First-principles data

C11H12O2S2 (space group #4) was studied in r2SCAN+rVV10 shifted to the HSE06 gap, where its threshold energy for direct absorption of 1 per micrometer equals 3.72 eV, its computed onset energy in excess of the band gap E_g equals 0.00 eV, its threshold energy for direct absorption of 10 per micrometer equals 3.83 eV, its α at 589 nm (direct transitions only) equals 0.00 per μm and its theoretical maximum power conversion efficiency of a 0.5 μm thick solar cell from direct absorption equals 0.5 %.
Ba2Co2F11 (space group #145) was studied in r2SCAN+U shifted to the HSE06 gap, where its threshold energy for direct absorption of 1 per micrometer equals 4.01 eV, its computed onset energy in excess of the band gap E_g equals 0.01 eV, its threshold energy for direct absorption of 10 per micrometer equals 4.88 eV, its α at 589 nm (direct transitions only) equals 0.00 per μm and its theoretical maximum power conversion efficiency of a 0.5 μm thick solar cell from direct absorption equals 0.0 %.
Within r2SCAN shifted to the HSE06 gap, K2NaNbOF5 (space group I4mm) is found to have a threshold energy for direct absorption of 1 per micrometer of 3.72 eV, a computed onset energy in excess of the band gap E_g of 0.44 eV, a threshold energy for direct absorption of 10 per micrometer of 7.79 eV, an α at 589 nm (direct transitions only) of 0.00 per μm and a theoretical maximum power conversion efficiency of a 0.5 μm thick solar cell from direct absorption of 0.4 %.
C8H10N6O5 (space group #4) was studied in r2SCAN+rVV10 shifted to the HSE06 gap, where its threshold energy for direct absorption of 1 per micrometer equals 3.43 eV, its computed onset energy in excess of the band gap E_g equals 0.00 eV, its threshold energy for direct absorption of 10 per micrometer equals 3.48 eV, its α at 589 nm (direct transitions only) equals 0.00 per μm and its theoretical maximum power conversion efficiency of a 0.5 μm thick solar cell from direct absorption equals 1.6 %.
Rb4TlCl5 (space group #87) was studied in r2SCAN shifted to the HSE06 gap + SOC, where its threshold energy for direct absorption of 1 per micrometer equals 4.58 eV, its computed onset energy in excess of the band gap E_g equals 0.00 eV, its threshold energy for direct absorption of 10 per micrometer equals 4.58 eV, its α at 589 nm (direct transitions only) equals 0.00 per μm and its theoretical maximum power conversion efficiency of a 0.5 μm thick solar cell from direct absorption equals 0.0 %.
Ag2ZnBr4 (space group #121) was studied in r2SCAN+rVV10 shifted to the HSE06 gap, where its threshold energy for direct absorption of 1 per micrometer equals 3.27 eV, its computed onset energy in excess of the band gap E_g equals 0.03 eV, its threshold energy for direct absorption of 10 per micrometer equals 4.82 eV, its α at 589 nm (direct transitions only) equals 0.00 per μm and its theoretical maximum power conversion efficiency of a 0.5 μm thick solar cell from direct absorption equals 2.3 %.
Within r2SCAN shifted to the HSE06 gap, LiNbAs2O7 (space group #1) is found to have a threshold energy for direct absorption of 1 per micrometer of 4.33 eV, a computed onset energy in excess of the band gap E_g of 0.03 eV, a threshold energy for direct absorption of 10 per micrometer of 4.37 eV, an α at 589 nm (direct transitions only) of 0.00 per μm and a theoretical maximum power conversion efficiency of a 0.5 μm thick solar cell from direct absorption of 0.0 %.
Within r2SCAN shifted to the HSE06 gap, BaNd2Ti3O10 (space group Cmcm) (remark: 4f levels left out) is found to have a threshold energy for direct absorption of 1 per micrometer of 4.21 eV, a computed onset energy in excess of the band gap E_g of 0.68 eV, a threshold energy for direct absorption of 10 per micrometer of 4.88 eV, an α at 589 nm (direct transitions only) of 0.00 per μm and a theoretical maximum power conversion efficiency of a 0.5 μm thick solar cell from direct absorption of 0.1 %.
Within r2SCAN+rVV10 shifted to the HSE06 gap, C16H16N2O2S2 (space group #15) is found to have a threshold energy for direct absorption of 1 per micrometer of 4.83 eV, a computed onset energy in excess of the band gap E_g of 0.02 eV, a threshold energy for direct absorption of 10 per micrometer of 4.85 eV, an α at 589 nm (direct transitions only) of 0.00 per μm and a theoretical maximum power conversion efficiency of a 0.5 μm thick solar cell from direct absorption of 0.0 %.
Within r2SCAN shifted to the HSE06 gap, Tl2PaF7 (space group #15) is found to have a threshold energy for direct absorption of 1 per micrometer of 4.57 eV, a computed onset energy in excess of the band gap E_g of 0.13 eV, a threshold energy for direct absorption of 10 per micrometer of 4.70 eV, an α at 589 nm (direct transitions only) of 0.00 per μm and a theoretical maximum power conversion efficiency of a 0.5 μm thick solar cell from direct absorption of 0.0 %.
Within r2SCAN+rVV10 shifted to the HSE06 gap, NaInI4 (space group #14) is found to have a threshold energy for direct absorption of 1 per micrometer of 3.34 eV, a computed onset energy in excess of the band gap E_g of 0.07 eV, a threshold energy for direct absorption of 10 per micrometer of 3.71 eV, an α at 589 nm (direct transitions only) of 0.00 per μm and a theoretical maximum power conversion efficiency of a 0.5 μm thick solar cell from direct absorption of 2.1 %.
RbZn2AsH2 (space group Cmcm) was studied in r2SCAN shifted to the HSE06 gap, where its threshold energy for direct absorption of 1 per micrometer equals 3.23 eV, its computed onset energy in excess of the band gap E_g equals 0.62 eV, its threshold energy for direct absorption of 10 per micrometer equals 3.78 eV, its α at 589 nm (direct transitions only) equals 0.00 per μm and its theoretical maximum power conversion efficiency of a 0.5 μm thick solar cell from direct absorption equals 2.9 %.
Within r2SCAN shifted to the HSE06 gap, Sr2B2O5 (space group #71) is found to have a threshold energy for direct absorption of 1 per micrometer of 6.31 eV, a computed onset energy in excess of the band gap E_g of 1.55 eV, a threshold energy for direct absorption of 10 per micrometer of 7.19 eV, an α at 589 nm (direct transitions only) of 0.00 per μm and a theoretical maximum power conversion efficiency of a 0.5 μm thick solar cell from direct absorption of 0.0 %.
Within r2SCAN shifted to the HSE06 gap, SrCdP2O7 (space group #14) is found to have a threshold energy for direct absorption of 1 per micrometer of 6.55 eV, a computed onset energy in excess of the band gap E_g of 0.86 eV, a threshold energy for direct absorption of 10 per micrometer of 7.35 eV, an α at 589 nm (direct transitions only) of 0.00 per μm and a theoretical maximum power conversion efficiency of a 0.5 μm thick solar cell from direct absorption of 0.0 %.
Within r2SCAN+rVV10 shifted to the HSE06 gap, C5H9N2O4P (space group P21) is found to have a threshold energy for direct absorption of 1 per micrometer of 4.10 eV, a computed onset energy in excess of the band gap E_g of 0.02 eV, a threshold energy for direct absorption of 10 per micrometer of 4.10 eV, an α at 589 nm (direct transitions only) of 0.00 per μm and a theoretical maximum power conversion efficiency of a 0.5 μm thick solar cell from direct absorption of 0.0 %.
Within r2SCAN shifted to the HSE06 gap, EuScSi2O7 (space group C2) is found to have a threshold energy for direct absorption of 1 per micrometer of 3.45 eV, a computed onset energy in excess of the band gap E_g of 0.00 eV, a threshold energy for direct absorption of 10 per micrometer of 3.47 eV, an α at 589 nm (direct transitions only) of 0.00 per μm and a theoretical maximum power conversion efficiency of a 0.5 μm thick solar cell from direct absorption of 1.4 %.
KYCdCl6 (space group #163) was studied in r2SCAN+rVV10 shifted to the HSE06 gap, where its threshold energy for direct absorption of 1 per micrometer equals 5.82 eV, its computed onset energy in excess of the band gap E_g equals 0.04 eV, its threshold energy for direct absorption of 10 per micrometer equals 6.20 eV, its α at 589 nm (direct transitions only) equals 0.00 per μm and its theoretical maximum power conversion efficiency of a 0.5 μm thick solar cell from direct absorption equals 0.0 %.
Fe2Si2O7 (space group #14) was studied in r2SCAN+U shifted to the HSE06 gap, where its threshold energy for direct absorption of 1 per micrometer equals 4.31 eV, its computed onset energy in excess of the band gap E_g equals 0.08 eV, its threshold energy for direct absorption of 10 per micrometer equals 4.54 eV, its α at 589 nm (direct transitions only) equals 0.00 per μm and its theoretical maximum power conversion efficiency of a 0.5 μm thick solar cell from direct absorption equals 0.0 %.
CsMgCoH6 (space group #149) was studied in r2SCAN shifted to the HSE06 gap, where its threshold energy for direct absorption of 1 per micrometer equals 4.31 eV, its computed onset energy in excess of the band gap E_g equals 0.14 eV, its threshold energy for direct absorption of 10 per micrometer equals 5.65 eV, its α at 589 nm (direct transitions only) equals 0.00 per μm and its theoretical maximum power conversion efficiency of a 0.5 μm thick solar cell from direct absorption equals 0.0 %.
Within r2SCAN shifted to the HSE06 gap, Na3CuO3 (space group #136) is found to have a threshold energy for direct absorption of 1 per micrometer of 2.78 eV, a computed onset energy in excess of the band gap E_g of 0.00 eV, a threshold energy for direct absorption of 10 per micrometer of 2.82 eV, an α at 589 nm (direct transitions only) of 0.00 per μm and a theoretical maximum power conversion efficiency of a 0.5 μm thick solar cell from direct absorption of 7.4 %.
CaZrO3 (space group R-3) was studied in r2SCAN shifted to the HSE06 gap, where its threshold energy for direct absorption of 1 per micrometer equals 6.56 eV, its computed onset energy in excess of the band gap E_g equals 0.03 eV, its threshold energy for direct absorption of 10 per micrometer equals 6.66 eV, its α at 589 nm (direct transitions only) equals 0.00 per μm and its theoretical maximum power conversion efficiency of a 0.5 μm thick solar cell from direct absorption equals 0.0 %.
Na2CaMnCl6 (space group R3) was studied in r2SCAN+U+rVV10 shifted to the HSE06 gap, where its threshold energy for direct absorption of 1 per micrometer equals 6.43 eV, its computed onset energy in excess of the band gap E_g equals 0.60 eV, its threshold energy for direct absorption of 10 per micrometer equals 6.61 eV, its α at 589 nm (direct transitions only) equals 0.00 per μm and its theoretical maximum power conversion efficiency of a 0.5 μm thick solar cell from direct absorption equals 0.0 %.
Within r2SCAN shifted to the HSE06 gap + SOC, PbCd(SeO3)2 (space group #148) is found to have a threshold energy for direct absorption of 1 per micrometer of 3.86 eV, a computed onset energy in excess of the band gap E_g of 0.01 eV, a threshold energy for direct absorption of 10 per micrometer of 4.20 eV, an α at 589 nm (direct transitions only) of 0.00 per μm and a theoretical maximum power conversion efficiency of a 0.5 μm thick solar cell from direct absorption of 0.1 %.
Within r2SCAN shifted to the HSE06 gap, KGeO(PO4) (space group Pna21) is found to have a threshold energy for direct absorption of 1 per micrometer of 6.23 eV, a computed onset energy in excess of the band gap E_g of 0.58 eV, a threshold energy for direct absorption of 10 per micrometer of 7.17 eV, an α at 589 nm (direct transitions only) of 0.00 per μm and a theoretical maximum power conversion efficiency of a 0.5 μm thick solar cell from direct absorption of 0.0 %.
C22H24Cd2N10O12S2 (space group #2) was studied in r2SCAN+rVV10 shifted to the HSE06 gap, where its threshold energy for direct absorption of 1 per micrometer equals 4.78 eV, its computed onset energy in excess of the band gap E_g equals 0.26 eV, its threshold energy for direct absorption of 10 per micrometer equals 5.38 eV, its α at 589 nm (direct transitions only) equals 0.00 per μm and its theoretical maximum power conversion efficiency of a 0.5 μm thick solar cell from direct absorption equals 0.0 %.
Within r2SCAN shifted to the HSE06 gap, RbOH·H2O (space group #36) is found to have a threshold energy for direct absorption of 1 per micrometer of 6.45 eV, a computed onset energy in excess of the band gap E_g of 0.31 eV, a threshold energy for direct absorption of 10 per micrometer of 7.57 eV, an α at 589 nm (direct transitions only) of 0.00 per μm and a theoretical maximum power conversion efficiency of a 0.5 μm thick solar cell from direct absorption of 0.0 %.
Nd4GaSbS9 (space group #41) was studied in r2SCAN shifted to the HSE06 gap (remark: 4f levels left out), where its threshold energy for direct absorption of 1 per micrometer equals 3.14 eV, its computed onset energy in excess of the band gap E_g equals 0.10 eV, its threshold energy for direct absorption of 10 per micrometer equals 3.33 eV, its α at 589 nm (direct transitions only) equals 0.00 per μm and its theoretical maximum power conversion efficiency of a 0.5 μm thick solar cell from direct absorption equals 3.1 %.
Bi(CO3)F (space group #189) was studied in r2SCAN shifted to the HSE06 gap, where its threshold energy for direct absorption of 1 per micrometer equals 5.58 eV, its computed onset energy in excess of the band gap E_g equals 0.69 eV, its threshold energy for direct absorption of 10 per micrometer equals 5.75 eV, its α at 589 nm (direct transitions only) equals 0.00 per μm and its theoretical maximum power conversion efficiency of a 0.5 μm thick solar cell from direct absorption equals 0.0 %.
Within r2SCAN+rVV10 shifted to the HSE06 gap, YbBiCl6 (space group C2) is found to have a threshold energy for direct absorption of 1 per micrometer of 2.87 eV, a computed onset energy in excess of the band gap E_g of 0.00 eV, a threshold energy for direct absorption of 10 per micrometer of 2.87 eV, an α at 589 nm (direct transitions only) of 0.00 per μm and a theoretical maximum power conversion efficiency of a 0.5 μm thick solar cell from direct absorption of 4.5 %.
NdOI (space group #129) was studied in r2SCAN+rVV10 shifted to the HSE06 gap (remark: 4f levels left out), where its threshold energy for direct absorption of 1 per micrometer equals 5.22 eV, its computed onset energy in excess of the band gap E_g equals 0.55 eV, its threshold energy for direct absorption of 10 per micrometer equals 5.28 eV, its α at 589 nm (direct transitions only) equals 0.00 per μm and its theoretical maximum power conversion efficiency of a 0.5 μm thick solar cell from direct absorption equals 0.0 %.
Ba2Sc2O5 (space group #46) was studied in r2SCAN shifted to the HSE06 gap, where its threshold energy for direct absorption of 1 per micrometer equals 4.69 eV, its computed onset energy in excess of the band gap E_g equals 0.49 eV, its threshold energy for direct absorption of 10 per micrometer equals 5.45 eV, its α at 589 nm (direct transitions only) equals 0.00 per μm and its theoretical maximum power conversion efficiency of a 0.5 μm thick solar cell from direct absorption equals 0.0 %.
AlOCl (space group #29) was studied in r2SCAN+rVV10 shifted to the HSE06 gap, where its threshold energy for direct absorption of 1 per micrometer equals 5.83 eV, its computed onset energy in excess of the band gap E_g equals 0.21 eV, its threshold energy for direct absorption of 10 per micrometer equals 7.68 eV, its α at 589 nm (direct transitions only) equals 0.00 per μm and its theoretical maximum power conversion efficiency of a 0.5 μm thick solar cell from direct absorption equals 0.0 %.